DFT results

When (Br2)(NH3)2 in R-3m is calculated with r²SCAN+D4, the net magnetic moment is 0.00 μB per atom.